First-principles data

We ran PBEsol on the surface step with line direction [1-10] on the (110) plane of cubic Cu [Fm-3m, cubic] (Cu atom coordinated by 9 atoms within 3.03 Å, non-reconstructed (9 9 -1) vicinal with single-height steps separating terraces of width 16.1 Å) and found that its outward displacement from the bulk position normal to the vicinal surface is -0.01 Å, its average relative bond-length change Δd/d_bulk is -0.7 % and its ε_d − E_F (occupied states only) is -2.57 eV.
When the densely packed B-step with triangular microfacets on the N termination of the (111) surface of cubic NTi [Fm-3m, cubic] (vicinal (553), terrace width = 11.2 Å, step height = 1 layer, unreconstructed, minimum-energy edge termination (PBEsol, midpoint μ), CN_min = 3 (N), N deficit vs bulk + terraces = 0.67 atoms/period, site: N with CN = 4, r_cut = 2.53 Å) is calculated with PBEsol, the outward displacement from the bulk position normal to the vicinal surface is -0.15 Å and the average relative bond-length change Δd/d_bulk is -4.1 %.
When the surface step with line direction [1-10] on the (110) plane of cubic AlRu [Pm-3m, cubic] ((5 5 -1) vicinal, 14.9 Å terraces, step height 1 layer, no reconstruction, 2nd-lowest-energy edge termination (PBEsol, midpoint μ), min. CN = 7 at Ru, Al deficit 0.5 atoms/period vs bulk + terraces, reported site: Ru with CN = 13 (r_cut = 3.09 Å)) is calculated with PBEsol, the outward displacement from the bulk position normal to the vicinal surface is 0.27 Å, the average relative bond-length change Δd/d_bulk is 1.4 % and the ε_d − E_F (occupied states only) is -2.40 eV.
We ran PBEsol on the surface step with line direction [1-10] on the (110) plane of MoSi2 (C11b structure, unreconstructed, one layer high, from the vicinal (1 1 -1) surface with terraces 7.8 Å wide, third lowest-energy edge termination in PBEsol at midway chemical potentials, whose least coordinated atom is Mo with 5 neighbours, with 1 fewer Si atom per period than the crystal and its terraces would have, for the Si atom with 9 neighbours within 3.13 Å) and found that its outward displacement from the bulk position normal to the vicinal surface is 0.12 Å and its average relative bond-length change Δd/d_bulk is 0.7 %.